Simulation summary

DFT-r2SCAN gives orthorhombic Ag₅Mg [Amm2] a permittivity at 633 nm (ε1) of -21 and a permittivity at 633 nm (ε2) of 5.1.
DFT-r2SCAN gives cubic In₂Ca₆O [Fm3̄m] a reflectance (450 nm) of 51 %, a reflectance (550 nm) of 50 %, a reflectance (633 nm) of 56 % and a reflectance (650 nm) of 57 %.